First-principles data

compound; space group; case; method; remark; result
Cl4F4KRb3; Amm2, #38; -; DFT (PBEsol); -; lowest zone-center optical phonon frequency (negative if imaginary) 48.24 cm^-1
CdLi2SSeSiTe2; Cm, #8; -; HSE06 hybrid DFT; doubtful: it includes the strain energy of another functional's geometry; excess enthalpy over a mechanical mixture of Fmm2 Li2CdSiSe2Te2 and Fmm2 Li2CdSiS2Te2 -1.332 meV per atom
Cu2CdSiSe4; I-42m; -; LC-ωPBE; without LO-TO splitting; ω_max(Γ) 461 cm^-1
Ba3O6Se; R-3, #148; -; HSE06 hybrid DFT; -; atomic volume 15.7 Å^3/atom
Ge3Si5; R3m, #160; +0.8% axial strain in the [0001] direction; Tersoff (force field); -; "strain energy Es 0.672 meV per atom; uniaxial stress (tension positive) 1.286 GPa"
pyrite-type MgSe2; -; -; WC; doubtful: it includes the strain energy of another functional's geometry; structural energy difference relative to the Pnnm form -45.88 meV per atom
NTa; P-62m, #189; under biaxial strain of +0.8% in the (0001) plane; DFT (PBEsol); -; "near-Fermi-level density of states (DOS, window half-width ≈ 0.2 eV) 0.099 states/eV per atom; strain energy Es 3.134 meV per atom; average in-plane stress (tensile positive) 5.539 GPa"
Cr2GeSn3; Amm2, #38; -; HSE06 hybrid DFT; -; atomic volume 17.1 Å^3/atom
Ag3Ba2LiY2; I4mm, #107; -1% axial strain in the [001] direction; MACE-MPA-0 (machine-learned potential); -; "strain energy Es 0.420 meV per atom; uniaxial stress (tension positive) -0.466 GPa"
Al3Ga4InP8; R3m, #160; -; HSE06 hybrid DFT; -; atomic volume 21.1 Å^3/atom
CsGeSe3; P-1, #2; -; TASK; doubtful; me* 1.10 m₀
L12 HfIr3; -; -; HSE06 hybrid DFT; -; near-Fermi-level density of states (DOS, window half-width ≈ 0.4 eV) 0.509 states/eV per atom
CaF6VZn; P312, #149; under biaxial strain of +2.4% in the (0001) plane; r2SCAN meta-GGA; -; total magnetic moment per atom 0.33 μ_B/atom
CCrFe2Sn; P4/mmm, #123; -3% axial strain in the [001] direction; r2SCAN+SOC; -; calculated bandgap 0.00 eV
As2BaNiV; I-4m2, #119; -; SevenNet-0 (machine-learned potential); without LO-TO splitting; ω_max(Γ) 218 cm^-1
AlIn4N4Sb; R3m, #160; -; r2SCAN meta-GGA; -; atomic volume 17.7 Å^3/atom